Formula; Space group; System; Method; Remark; Highest Γ-point phonon frequency [cm-1]; measured
anatase-type SnO2; I41/amd; on the lattice of ZrO2; DFT (PBEsol); without LO-TO splitting; 710; unstrained SnO2 (rutile, P42/mnm): highest zone-centre phonon 782 cm⁻¹ (single crystal, B2g, Raman active)
rhombohedral Mg2YAsO6; R3; -; SevenNet-l3i5 (machine-learned potential); without LO-TO splitting; 689; -
monoclinic BaSrPb2Te4; P2/m; -; PET-MAD-S 1.6 (machine-learned potential); without LO-TO splitting; 121; -
rhombohedral manganese sesquioxide; R-3; (0001) plane strained biaxially by -3%; SevenNet-l3i5 (machine-learned potential); "doubtful; without LO-TO splitting"; 604; -
tetragonal MgSc2Fe; P4/mmm; -; HSE12; without LO-TO splitting; 297; -
Ni12AlAs3; P4/mmm; -; SevenNet-0 (machine-learned potential); without LO-TO splitting; 235; -
monoclinic XeC2O4F2; C2/m; (100) plane strained biaxially by -4.5%; rVV10; without LO-TO splitting; 2279; -
Ba2Sr2SiGe; P-4m2; -; DFT (PBEsol); without LO-TO splitting; 190; -